When Ca3Au in Cmcm is calculated with r²SCAN, the Ca-3d N(EF) per eV per Ca atom is 0.63 and the Au-5d N(EF) per eV per Au atom is 0.037. We ran r²SCAN on Mg3In4 in Cmmm and found that its interband part of Im ε(ω) at a photon energy of 3 eV is 6.4 and its interband part of Im ε(ω) at a photon energy of 5 eV is 1.3. We ran r²SCAN on Ca4MgIr in C2/c and found that its CIE 1976 lightness is 80, its CIELAB red-green coordinate a* is 4, its b* (CIELAB color) is 11 and its metric chroma C*ab is 12. When V₃Te in Pm3̄n, cubic is calculated with r²SCAN, the 450 nm reflectance is 66 %, the 550 nm reflectance is 64 %, the 633 nm reflectance is 66 % and the 650 nm reflectance is 65 %. We ran r²SCAN on La₃Mg₃Co₂ in C2/m, monoclinic and found that its Bader volume averaged over La sites is 29.2 Å³, its Bader volume averaged over Mg sites is 21.3 Å³ and its Bader volume averaged over Co sites is 26.2 Å³. We ran r²SCAN on Y₃Ru₂Al₉ in Immm, orthorhombic and found that its bare Drude plasma energy is 2.42 eV, its minimum unscreened plasma energy over polarizations is 2.11 eV, its energy of the lowest-lying plasmon is 15.64 eV, its total solar absorptance of an opaque surface is 45 %, its daylight transmittance of a 10 nm film is 21 % and its width of the hyperbolic frequency range is 0.00 eV. We ran r²SCAN on Tl₃WO₇ in Cmcm, orthorhombic and found that its average volume per atom is 13.9 Å³ per atom. When LiSr₂AtO₆ in C2/m, monoclinic is calculated with r2SCAN shifted to the HSE06 gap, the lowest photon energy with direct absorption coefficient α_dir ≥ 1 μm⁻¹ is 3.21 eV, the computed excess of the optical onset over the energy gap is 0.41 eV, the lowest photon energy with direct absorption coefficient α_dir ≥ 10 μm⁻¹ is 3.61 eV, the direct absorption coefficient at 589 nm is 0.00 per μm and the maximum theoretical PV efficiency for a 0.5-micrometer-thick absorber (direct absorption only) is 2.5 %.